a Si vacancy near the interface of SiO2 on the polar faces of 4H-SiC, 3.2 Å into the 4H-SiC from interface 1, the Si face, (0001), of 4H-SiC against SiO2, at a site bonded to 4 C
functional: HSE06
remark: one site in one model; shallow levels aren't counted; the defect moves or rebonds away from this site
lowest-formation-energy charge state with the Fermi level at the valence band edge of 4H-SiC: 2 e
lowest-formation-energy charge state at the 4H-SiC conduction band minimum: -3 e